Calculated properties

We ran r2SCAN-L on rhombohedral CoRhF6 (R-3, No. 148) (remark: doubtful: it includes the strain energy of another functional's geometry) and found that its formation energy per atom is -1.8 eV/atom.
When cubic HfGe (Fm-3m, No. 225) is calculated with RPA@r2SCAN, the formation energy per atom is -0.6 eV/atom.
When Sr2YScAg4Zn2 (C222) is calculated with PET-OMat-S (machine-learned potential), the formation energy per atom is -0.2 eV/atom.
When V2CGa (R-3m) is calculated with r2SCAN, the formation energy per atom is -0.5 eV/atom.